Computed values

scalar-relativistic r²SCAN predicts that a neutral Mg atom interacting with a neutral P atom in vacuum (lowest electronic state found, positive if the P end is positive) has a dipole moment (0.4 Å apart) of -0.07 D, a dipole moment (0.45 Å apart) of 0.50 D, a dipole moment (0.5 Å apart) of -1.64 D, a dipole moment (0.6 Å apart) of -1.46 D, a dipole moment (0.7 Å apart) of -1.72 D and a dipole moment (0.8 Å apart) of -1.90 D. PBE0-D3(BJ)/SMD//B3LYP-D4 predicts that aqueous V-O scission with H₂O₂ as the etching species (no O-O cleavage, VO(OH)₂-OVO(OH)₂ cluster for V₂O₅) (3 further explicit waters, etchant at 1 mol/L, a path on which the metal first binds the new group) (remark: this method missed its lab check; includes the metal's uptake of water; the metal may hold too few waters; forms with a further bridge, which can be much lower, were left out) has a Gibbs energy of the reactant complex relative to the separated reactants (25 °C) of 17.3 kJ/mol, a Gibbs energy of the first transition state relative to the separated reactants (V-O forms, 25 °C) of 40.1 kJ/mol, a Gibbs energy of the first intermediate relative to the separated reactants (with the bond whole and a new group other than water on the metal, 25 °C) of 36.3 kJ/mol, a Gibbs energy of the second intermediate relative to the separated reactants (with the bond whole and a new group other than water on the metal, 25 °C) of 7.4 kJ/mol, a Gibbs energy of the third transition state relative to the separated reactants (V-O forms and H transfer, 25 °C) of 29.3 kJ/mol and a Gibbs energy of the third intermediate relative to the separated reactants (with the bond whole and a new group other than water on the metal, 25 °C) of -17.4 kJ/mol. r2SCAN predicts that the N_O–S_O complex in quartz (silicon(IV) oxide) (P3₂21) (charge +1, C1 symmetry, local vibrational mode: the only one, in a phonon gap) (remark: its lab check passed, but had no case like this) has an isotope shift of the harmonic wavenumber (¹⁵N in place of ¹⁴N at the defect's N) of -24.1 cm-1. rev-vdW-DF2 predicts that one Ga atom on free-standing monolayer 1H-NbS2 with one S vacancy in the upper face (at the transition state for passing through) has a deformation energy of the sheet of 4.06 eV. RPBE//rev-vdW-DF2 predicts that the reaction C2H2* + O* → CHC* + OH* on Ir(211) (remark: not checked against measurements) has a reaction energy (each species adsorbed separately) of -0.10 eV. r²SCAN (VASP) gives interstitial Cu at the (110) antiphase boundary in gallium monoarsenide (F-43m) (after sliding sideways from the ideal structure, charge +1) (remark: not checked against measurements) a segregation energy (on the lowest site in the fault, negative if bound) of -0.116 eV. transition-state theory on r²SCAN+rVV10 gives the reaction [C7H5O]* + Ru(tmm)(CO)3 → [C7H5O]Ru(tmm)(CO)2* + CO (Ru(tmm)(CO)3 = tricarbonyl(trimethylenemethane)ruthenium) at a full inhibitor layer of benzaldehyde (bound by benzaldehyde → C7H5O* + ½ H2; 2.5 per nm²) on bare Ru(0001) surface (1.57 nm² cell, gas at 10 Pa) (remark: not checked against measurements; an unconfirmed saddle; with estimated vibrations) a Arrhenius activation energy of the reaction from the adsorbed state (250 °C) of 1.69 eV, a log10 of the prefactor of the reaction from the adsorbed state in s⁻¹ (250 °C) of 12.5, a log10 of the rate constant of the reaction from the adsorbed state in s⁻¹ (250 °C) of -3.8, a log10 of the reverse rate constant in s⁻¹ (250 °C) of 7.8 and a log10 of the reaction probability per collision (250 °C) of -15.2. RPBE + transition-state theory with r²SCAN vibrations predicts that Moᵢ in pentamolybdenum trisilicide (I4/mcm) (remark: the same calculation in r2SCAN missed its lab check on diffusion in compounds; its lowest form is Mo on Si's site plus Si interstitial) has a log10 of the defect's own diffusion coefficient in cm²/s at 300 °C (along c) of -13.7. rev-vdW-DF2 gives the band of the rock of BH3 bonded to Si (2 modes per cell) at the reacting site after the step B2H6(g) → BH3* + BH3(g) (at an adatom and the nearest rest atom (bare Si and bare Si)) on clean Si(111)-2×2 with adatoms (1.5 nm² cell) (remark: the product may have lower forms) a harmonic wavenumber (intensity-weighted mean) of 581 cm-1. r²SCAN+rVV10//rev-vdW-DF2 predicts that NH₂NH adsorbed on (110)-oriented Mo precovered with ethylbenzene at 1.1 × 10¹⁴ molecules/cm² (1.75 nm² cell, PhEt: ethylbenzene) (remark: the same calculation in rev-vdW-DF2 missed its lab check on clean surfaces) has a formation energy (against NH3(g) and H2(g)) of -0.21 eV. ωB97X-D3(BJ) gives gaseous TaBr2⁻ (triplet, anion of: tantalum dibromide) (remark: a ground state's spin is unsure) a Ta-Br distance (center to ligand) of 2.490 Å and a Br-Ta-Br angle of 180 degrees. ωB97M-V//ωB97X-D3(BJ) gives gas-phase NH₂ elimination from Ir(NH₂)⁺ leaving bare Ir⁺ (remark: not checked against measurements; a ground state's spin is unsure) a dissociation energy at 0 K of 3.93 eV. CCSD(T)//PBE0-D3(BJ) predicts that the gas-phase reaction MoCp(allyl)(CO)2 + NH3 → Mo(allyl)(NH2)(CO)2 + CpH (remark: not checked against measurements; the barrier from the reactants' complex may be much higher) has an activation enthalpy at 298 K (one step, from separated reactants) of 223.0 kJ/mol. r2SCAN predicts that an O atom (bonded to 1 In and 2 Ga; 3.65 Å from the defect) at interstitial H (charge +1; as a hydroxyl; nearest metals In at 2.6 Å, In at 2.7 Å, Ga at 2.8 Å, In at 2.8 Å and Ga at 2.9 Å) in a-InGaO (In:Ga = 1:1) (remark: not checked against measurements; a learned potential made the glass; without the cell's charged background, about 0.2 eV higher per unit of positive charge; with the core hole its sign may differ) has an initial-state O 1s binding-energy shift (relative to its element's mean in the defect-free film) of 0.55 eV and an initial-state O 1s binding-energy shift (relative to the same atom without the defect) of 0.27 eV. PBEsol ΔSCF on r²SCAN+rVV10 geometries gives a C atom (bonded to H and 2 C; C-C 1.38 to 1.41 Å; the higher in binding energy of 2 such) of gaseous benzotriazole (isolated molecule) a core-level C 1s binding energy (from the vacuum level, calibrated to one measured line) of 290.69 eV and a core-level C 1s binding-energy shift (relative to C bonded to 4 H in gaseous CH4) of -0.15 eV. LAK on r²SCAN geometries gives an O atom (neighbours Ga at 1.83 Å (which has 4 O), Ga at 1.89 Å (3 O), Ga at 1.94 Å (5 O); 2.97 Å from the defect) at an O vacancy (charge +1; the missing O was bonded to 3 Ga; nearest metals Ga at 1.8 Å, Ga at 1.9 Å, Ga at 2.5 Å, Zn at 3.1 Å and Ga at 3.4 Å) in a-GaZnO (Ga:Zn = 5:1) (remark: not checked against measurements; a learned potential made the glass; this form is never the stable one in HSE06) an isotropic ¹⁷O hyperfine coupling of -69.2 MHz, a principal ¹⁷O hyperfine value (smallest in size) of -59.2 MHz, a principal ¹⁷O hyperfine value (middle in size) of -59.4 MHz and a principal ¹⁷O hyperfine value (largest in size) of -89.1 MHz. ωB97M-V//ωB97X-D3(BJ) predicts that an intermediate of the gas-phase reaction HfCpCl3 + Si(NH2)4 → Hf(NH2)Cl3 + Si(NH2)3(cyclo[CHCHCHCHCH]) (singlet, with both the old and the new bonds; second reactant: a molecular model of an amino group; surface modeled: silicon nitride) (remark: not checked against measurements) has an enthalpy at 298 K relative to the separated reactants of 65.4 kJ/mol. r²SCAN+rVV10 gives antipolar Pbca-ZrO₂ with 9.38% of the host cations replaced by magnesium and 4.69% of the oxygen sites left vacant to compensate (stress-free, one quasi-random Zr29Mg3O61 cell) an effective coordination number of Mg of 5.4, a mean bond length of Mg of 2.107 Å, an effective coordination number of Zr of 6.6, a mean bond length of Zr of 2.139 Å, an effective coordination number of O of 3.4 and a mean bond length of O of 2.139 Å. r2SCAN gives interstitial B at the coincidence interface of C54 TiSi2(001) with Ti-terminated TiN(111) (one solute atom per 1.38 nm², matched at 7:19 surface cells, rotated by 4.2°, TiN strained by -3.1% and -3.6%, with a the shortest axis and c the longest) (remark: not checked against measurements; an idealized interface, with no sites tried inside the TiN; may not be fully relaxed; the host has moments that may be an artifact; the interface was relaxed in a higher electronic state; the conductor would break within itself first) a free-surface segregation energy from an interstitial site in bulk TiSi2 (negative if bound) (solute on the TiN fracture surface) of 0.10 eV. r2SCAN predicts that Oᵢ in zincite (zinc monoxide) (charge 0, C1 but nearly Cs symmetry, local vibrational mode: the 4th highest of 4, in a phonon gap) (remark: its lab check passed, but had no case like this) has an isotope shift of the harmonic wavenumber (¹⁸O in place of ¹⁶O at the defect's O) of -5.1 cm-1 and an isotope shift of the harmonic wavenumber (¹⁸O in place of ¹⁶O at an O 1.47 Å from the defect's O) of -4.3 cm-1. ωB97M(2)//PBE0-D3(BJ) gives the gas-phase reaction Zr(iBu)(NMe2)3 → ZrH(NMe2)3 + Me2C=CH2 (remark: not checked against measurements) a reaction enthalpy at 298 K of 100.2 kJ/mol. PBEsol on HSE06 geometries gives Sb_Ga in indium gallium zinc oxide (P2/m) (Ga and Zn ordered in rows, charge +1, spin 1/2, about Cs symmetry, nucleus: Ga with 5 O at 1.85 to 2.24 Å, 3.43 Å from the atom with the most spin, mean of 2 alike) (remark: this charge is never the stable one) a net spin on the atom (in its Voronoi cell) of 0.014 electrons. r²SCAN ΔSCF on r²SCAN+rVV10 geometries gives a C atom (in C2F3O2, which has no bond to the surface; bonded to 3 F and C) of reacted CF3COOH (split into C2F3O2 (with no bond to the surface) and H (on N)) on Si₃N₄(0001) (β phase, NH₂: 6.0 nm⁻², NH: 6.0 nm⁻²) (coverage 0.67 per nm²) (remark: its lab check passed, but had no case like this; other products may be lower) a core-level C 1s binding energy (from the vacuum level of the adsorbate-free surface, calibrated to one measured line) of 295.99 eV. PBE0-D3(BJ) gives the gas-phase reaction SiH3(NEtMe) → SiH3(NHMe) + C2H4 (remark: not checked against measurements) an activation enthalpy at 298 K (one step) of 281.5 kJ/mol and an activation entropy at 298 K and 1 bar (one step) of -5 J/(mol K).